| crystal | symmetry | theory | Debye temperature from elastic constants [K] |
|---|---|---|---|
| Pt$_4$Ti | #87 | GGA-PBEsol | 308.7 |
| Cd4Bi6O13 | Amm2 | GGA-PBEsol | 207.2 |
| Lu2Ge2O7 | C2/m | GGA-PBEsol | 387.0 |
| IrMoGeSi | #65 | GGA-PBEsol | 349.3 |
| InTlCs$_2$Br$_4$ | #10 | GGA-PBEsol | 112.0 |
| La$_3$P$_2$O | #71 | GGA-PBEsol | 328.3 |
| YLaAg | #63 | GGA-PBEsol | 209.1 |
| SrGeN$_2$ | #122 | GGA-PBEsol | 446.6 |